Task: estimate the r2SCAN+rVV10 result for tetragonal NaTl2NbTe4 in I-42m.
Answer: net moment 0.0 μB per atom

Task: estimate the r2SCAN meta-GGA result for hexagonal LaPd3Al2 in P6/mmm.
Answer: net moment 0.0 μB per atom

Task: estimate the HSE06 hybrid DFT result for monoclinic Ca2SnS3 in P21/c.
Answer: net moment 0.0 μB per atom

Q: What does r2SCAN+rVV10 give for tetragonal Ba2NiTiO5 in P4/mmm?
A: The net moment is 0.0 μB per atom.

Q: What does r2SCAN meta-GGA give for orthorhombic SrCuSn2 in Cmcm?
A: The net moment is 0.0 μB per atom.

Task: estimate the r2SCAN meta-GGA result for tetragonal YAgPb2 in P4/mmm.
Answer: net moment 0.0 μB per atom

Task: estimate the r2SCAN+D4 result for trigonal AlTeBr3Cl4 in P-3.
Answer: net moment 0.0 μB per atom

Task: estimate the r2SCAN+rVV10 result for SrPb2Bi2 in R-3m.
Answer: net moment 0.0 μB per atom

Q: What does r2SCAN meta-GGA give for orthorhombic BiScS3 in Pnma?
A: The net moment is 0.0 μB per atom.

Task: estimate the r2SCAN+D4 result for tetragonal AuI (aurous iodide) in P42/ncm.
Answer: net moment 0.0 μB per atom

Task: estimate the r2SCAN meta-GGA result for Cu4Zn3Ge in Im-3m.
Answer: net moment 0.0 μB per atom

Q: What does r2SCAN meta-GGA give for tetragonal PdPtBe in P4/mmm?
A: The net moment is 0.0 μB per atom.

Q: What does r2SCAN+rVV10 give for rhombohedral TlSmSe2 in R-3m (remark: 4f moments left out)?
A: The net moment is 0.0 μB per atom.

Task: estimate the optB86b-vdW result for CuNH2 in Cmcm.
Answer: net moment 0.0 μB per atom

Q: What does DFT (PBE) give for tetragonal Ir4PtBe7 in P4/mmm?
A: The net moment is 0.0 μB per atom.

Task: estimate the optB86b-vdW result for monoclinic In2Te2BrCl in Pm.
Answer: net moment 0.0 μB per atom